Computed values

| formula | space group | system | functional | result |
|---|---|---|---|---|
| Ni$_3$ZnC | Pm$\bar{3}$m | lithium at the zinc position (Li$_{Zn}$), 1-in-8 replacement | DFT-PBEsol | density of states N(E) averaged over approximately E$_F$ ± 0.4 eV 0.615 states/eV per atom |
| Rb$_2$TeO$_2$F$_4$ | C2/m | (110) surface plane, thickness t = 5.2 Å | DFT-PBEsol | ionization potential 5.55 eV |
| Ba2SeTe | Pmmn | (100) surface, 11.9 Å film | BLYP | ionization potential 3.64 eV |
| Sr$_3$RhIn$_3$Sn$_2$ | P31m | neutral tin-site vacancy (V$_{Sn}$), simulation box of 27 atoms | DFT-r2SCAN | average outward breathing displacement of the defect's nearest neighbours -0.022 Å; maximum host-atom displacement 0.112 Å |